diffusion of the interstitial B along the Σ11 (113)[1-10] symmetric tilt grain boundary in fluorite CoSi2
functional: GGA-PBEsol
remark: not checked against measurements; the defect's lowest form includes an antisite, and might come apart; some host atoms leave their sites in the lowest form
segregation energy relative to the same defect in bulk CoSi2 (negative = favourable): 0.03 eV

diffusion of the interstitial O along the coincidence interface of Si-terminated CoSi2(111) with two sheets of graphene, matched at 3:7 surface cells, rotated by 10.9°, graphene strained by 0.1% and 0.1%
functional: r2SCAN+rVV10
remark: the same calculation in r2SCAN missed its lab check; an idealized interface
segregation energy relative to the same defect in bulk CoSi2 (negative = favourable): -1.51 eV

diffusion of the pair of substitutional Cl and a vacancy on Co sites along the coincidence interface of Si-terminated CoSi2(111) with Si-terminated 3C-SiC(111), matched at 9:13 surface cells, rotated by 13.9°, SiC strained by 1.5% and 1.5%
functional: r²SCAN
remark: this method missed its lab check; an idealized interface
segregation energy relative to the same defect in bulk CoSi2 (negative = favourable): -2.60 eV